Computed values

formula & symmetry & case & observed & method & remark & surface formation energy [J/m2] \\
\hline
EuGe2-type calcium disilicide & - & (11-20) surface plane, 11.6 Å film & - & MACE-MPA-0 (machine-learned potential) & - & 0.80 \\
cubic tin dioxide & Pa-3 & (001) surface plane, 7.7 Å film & - & PBEsol & - & 1.65 \\
lithium tetrafluoroaluminate (LiAlF4) & P-43m & (110) surface plane, 11.7 Å film & - & AM05 & doubtful: it includes the strain energy of another functional's geometry & 0.22 \\
tetragonal gamma-lithium aluminum oxide & - & (001) surface plane, 6.3 Å film & - & PBEsol & - & 1.67 \\
IrRhZnGe & F-43m & (110) surface, 4.3 Å film & - & PW91 & doubtful: it includes the strain energy of another functional's geometry & 1.27 \\
HfTi4N5 & Immm & (001) surface, 7.6 Å film & - & r2SCAN+rVV10 & doubtful: it includes the strain energy of another functional's geometry & 3.29 \\
CaHfO2F2 & R3m & (11-20) surface plane, 5.5 Å film & - & PBEsol & - & 0.74 \\
hexagonal close-packed ruthenium & - & (0001) surface plane, 4.2 Å film & - & PBE & - & 2.53 \\
AuCu4 & R-3m & (10-11) surface plane, 4.6 Å film & Cu0.8Au0.2 (alloy): mean surface energy 1.16 J/m² (1123 K) & EAM (force field) & - & 1.45 \\
W3Mo2 & C2/m & (100) surface plane, 10.6 Å film & - & PET-OMAD-S (machine-learned potential) & - & 3.67 \\
niobium diarsenide (NbAs2) & C2/m & (110) surface plane, 6.2 Å film & - & PBE & doubtful: it includes the strain energy of another functional's geometry & 1.23 \\
Ta2O5 & Cmmm & (010) surface, 6.6 Å film & - & PET-MAD-S 1.6 (machine-learned potential) & - & 0.79 \\